DFT results

Q: What does r2SCAN give for an In atom (bonded to 5 O; 3.48 Å from the defect) at an O vacancy holding one H (charge +1; as H on metal; the missing O was bonded to 3 In and 1 Ga; nearest metals In at 2.2 Å, In at 2.3 Å, Zn at 2.8 Å, In at 2.8 Å and Ga at 3.3 Å) in amorphous In-Ga-Zn-O (In:Ga:Zn = 4:1:1) (remark: not checked against measurements; a learned potential made the glass; without the cell's charged background, about 0.2 eV higher per unit of positive charge; with the core hole its sign may differ)?
A: The initial-state In 1s binding-energy shift (relative to its element's mean in the defect-free film) is -0.22 eV and the initial-state In 1s binding-energy shift (relative to the same atom without the defect) is 0.01 eV.

Q: What does transition-state theory on ωB97M-V//r²SCAN+rVV10 give for the reaction N-H* + SiMe2(NMe2)2 → N-SiMe2(NMe2)* + HNMe2 (SiMe2(NMe2)2 = bis(dimethylamino)dimethylsilane) on AlN(0001) slab in which three of every four top aluminum atoms carry NH₂ and the fourth carries NH₃ (surface cell area 1.00 nm², p = 10 Pa) (remark: r2SCAN+rVV10 missed its lab check on sticking probabilities; includes a surface proton's move; the polar slab has an unscreened field)?
A: The log10 of the net rate per site in s⁻¹, ignoring competing reactions (150 °C) is -28.2, the log10 of the net rate per site in s⁻¹, ignoring competing reactions (250 °C) is -23.7, the log10 of the net rate per site in s⁻¹, ignoring competing reactions (350 °C) is -20.7 and the log10 of the net rate per site in s⁻¹, ignoring competing reactions (450 °C) is -18.5.

Task: estimate the HISS result for an O vacancy holding two H in amorphous In-Zn oxide (In:Zn = 1:5) (Fermi level at the conduction band minimum, against ½O2 and ½H2) (remark: a learned potential made the glass; not checked against measurements).
Answer: standard deviation over sites of the formation energy (charge +2) 0.48 eV and standard deviation over sites of the formation energy (charge 0) 0.36 eV

Task: estimate the r²SCAN ΔSCF on r²SCAN+rVV10 geometries result for an O atom (bonded to C, and to 2 Rh of the surface) of intact adsorbed HCHO on uncovered (111) face of rhodium (surface coverage 1.01 nm⁻²).
Answer: core-level O 1s binding energy (from the Fermi level, calibrated to one measured line) 530.46 eV

Q: What does r²SCAN-D4/SMD//B3LYP-D4 with no outer waters and a literature proton hydration energy give for the reaction [MnF₂(H₂O)₄] ⇌ [MnF₂(OH)(H₂O)]⁻ + 2 H₂O + H⁺ in aqueous solution (remark: the same calculation in ωB97M-V/SMD missed its lab check; the method's mean absolute error on like measurements is 4.0 log units)?
A: The pKa at 25 °C is 11.9.

Task: estimate the transition-state theory with Eckart tunneling on PW6B95-D3(BJ)//ωB97X-D3(BJ) result for the gas-phase reaction HCl + Si(NH2)3 → H + SiCl(NH2)3 (second reactant: a molecular model of a K centre, which is a threefold Si with an unpaired electron; surface modeled: silicon nitride) (remark: not checked against measurements).
Answer: log10 of the rate constant in cm³ molecule⁻¹ s⁻¹ (100 °C, high-pressure limit) -17.1, log10 of the rate constant in cm³ molecule⁻¹ s⁻¹ (200 °C, high-pressure limit) -16.2, log10 of the rate constant in cm³ molecule⁻¹ s⁻¹ (300 °C, high-pressure limit) -15.6 and log10 of the rate constant in cm³ molecule⁻¹ s⁻¹ (400 °C, high-pressure limit) -15.2

Q: What does rev-vdW-DF2//r²SCAN+rVV10 give for the reaction Zr* + 4 F* + 3 Zn(C2H5)2(g) → Zr vacancy + ZrF(C2H5)3(g) + 3 ZnF(C2H5)(g) at a top Zr atom (originally bonded to already come out onto the surface, 6.4 Å from its site, and has 6 F) on fluorinated monoclinic ZrO2(-111), with 18.0 F per nm² (in a rebuilt form of the surface, 1.33 nm² cell) (remark: r2SCAN+rVV10 missed its lab check on which materials etch; the surface has many rebuilt forms, and lower ones may exist; the surface is metastable, as it has a lower form)?
A: The overall reaction energy per atom removed is 5.67 eV.

Task: estimate the DD-r²SCAN result for As on the Si site (As_Si) in alpha-quartz SiO₂ (P3₂21, no. 154) (net spin moment: 0 μB for charge +1, 1 μB for charge 0) (remark: one charge is never the lowest (negative U); such values missed their lab check).
Answer: vertical emission energy if radiative (electron capture at charge +1) 1.40 eV, vertical photoionization energy (electron release from charge 0) 7.51 eV, vertical emission energy if radiative (hole capture at charge 0) 3.07 eV and vertical photoionization energy (hole release from charge +1) 9.18 eV